First-principles data

ZrHfCS (space group P-3m1), neutral C_{i}, 32-site supercell by r²SCAN-L => density of electronic states g(E) within roughly 0.4 eV on either side of the Fermi level 0.254 states/eV per atom
Sc8P3S4 (space group C2/m), neutral V_{Sc} (next to 3 P and 3 S), 30-site supercell by r²SCAN+rVV10 => density of electronic states g(E) within roughly 0.4 eV on either side of the Fermi level 0.374 states/eV per atom
Pd2Pt5Nb (space group I4/mmm), Ta_{Nb}, 1/5 substitution by HSE06 => density of electronic states g(E) within roughly 0.4 eV on either side of the Fermi level 0.625 states/eV per atom
CuAg3 (space group P4/nmm), Au_{Cu}, Au doping level: 12.5% by HSE06 => density of electronic states g(E) within roughly 0.4 eV on either side of the Fermi level 0.254 states/eV per atom
Zr2Cu2P3 (space group P-1), Sb substituting for P (next to 4 Cu and 3 Zr), 1 in 12 by GAM => density of electronic states g(E) within roughly 0.4 eV on either side of the Fermi level 0.385 states/eV per atom
NiPt4Ba2Ge3 (space group P-4m2) by vdW-DF3-opt2 => density of electronic states g(E) within roughly 0.4 eV on either side of the Fermi level 0.762 states/eV per atom
L12 Ni3Fe by PBEsol => density of electronic states g(E) within roughly 0.4 eV on either side of the Fermi level 0.887 states/eV per atom, DOS spin polarization near E_F -60.38 %, G_Hill 107.2 GPa, Hill-averaged Young's modulus 277.2 GPa, largest local spin magnetic moment μ_spin 2.828 μ_B, isotropic Poisson ratio (VRH) 0.293; vs observed: ordered moment 2.99 μB (Cu3Au type, for Fe, ordered state)
Ta2Se (space group P4/nmm), Cl_{Se}, 1/8 substitution by rev-vdW-DF2 => density of electronic states g(E) within roughly 0.4 eV on either side of the Fermi level 0.645 states/eV per atom